## Rb5(NO2)(OH)4 [P1]
the Bethe-Salpeter equation (on r2SCAN's bands) results
Eb^BSE (lowest singlet exciton): 3.714 eV
lowest-exciton singlet-triplet energy gap ΔEST: 1102.4 meV

## Na₂Ca₂NCl₃ [R3̄m]
DFT (r2SCAN) results
atomic volume: 20.1 Å^3/atom

## TiSiAs [P4/nmm]
phonons alone in r2SCAN, at 300 K results
mean free path of conduction electrons at 300 K with the r2SCAN meta-GGA: 7.5 nm

## chalcopyrite GaAs₀.₅P₀.₅ [I4̄2d]
r2SCAN with independent particles and r2SCAN's gap results
ion-clamped dielectric constant within the independent-particle approximation (IPA): 10.46
polarization-dependent absorption edge shift: 0.02 eV

## W₂O₃(BO₃)₂ [Pc]
DFT (r2SCAN) results
calculated bandgap energy: 2.92 eV

## Sb₂O₂(CO₃) [Cc]
G0W0 with spin-orbit coupling results
calculated bandgap energy: 5.45 eV

## Zn₄In₂O₇ [P6₃/mmc]
DFT (r2SCAN) results
formation enthalpy: -1.64 eV atom⁻¹

## LiCaAl₄ [F4̄3m]
DFT (r2SCAN) results
mass density: 2.16 g/cm³
signed distance to the hull of all other phases (positive above): 56 meV per atom
atomization energy per atom: 3.19 eV atom⁻¹
electronic density of states at the Fermi level N(EF): 0.60 per eV per atom

## CuRhO₂ [P6₃/mmc]
DFT (r2SCAN) results
mass density: 7.04 g/cm³
signed distance to the hull of all other phases (positive above): -36 meV per atom
atomization energy per atom: 4.56 eV atom⁻¹

## Li4AgH3 [R-3m]
vdW-DF3-opt2 results
magnetic moment per atom: 0.00 μB per atom

## CaZrS2 [R-3m]
r2SCAN, for the best-conducting or the mean polarisation results
remark: above a zero of ε1 at 2.90 eV that is too damped to count
lowest plasmon energy (best-conducting or mean polarization): 12.47 eV

## AlF₃ [I4₁32]
r2SCAN+rVV10 results
static εr: 2.8
experiment: AlF3 (R-3c): static permittivity 6

## AgSbBr₄ [P2/c]
hybrid DFT (HSE06) results
calculated minimum direct band gap: 2.92 eV

## Mg₂Te₃O₈ [C2/c]
hybrid DFT (HSE06) results
static εr: 15.0

## Pb4AsSe3 [R-3m]
linear response in r2SCAN results
electron-phonon interaction constant λ: 0.97

## Y3InC [Pm-3m]
DFT (r2SCAN) results
lowest Drude plasma frequency in any crystal direction: 0.72 eV
largest principal plasma frequency: 0.72 eV
Fermi velocity (RMS average): 2.73 10⁵ m/s
ρ × λ: 272.1 10⁻¹⁶ Ω m²
resistivity–mean free path product along the most favorable axis: 272.1 10⁻¹⁶ Ω m²
ρ × λ (worst-case axis): 272.1 10⁻¹⁶ Ω m²